Fe3Co7 (#65) by DFT (r2SCAN) => total magnetic moment per atom 2.2 Bohr magnetons per atom
HfSiSe (#164) by r2SCAN+rVV10 => total magnetic moment per atom 0.0 Bohr magnetons per atom
NdTaO4 (#61) by DFT (r2SCAN) (remark: 4f moments left out) => total magnetic moment per atom 0.0 Bohr magnetons per atom
metamunirite (NaVO3) by DFT (r2SCAN) => total magnetic moment per atom 0.0 Bohr magnetons per atom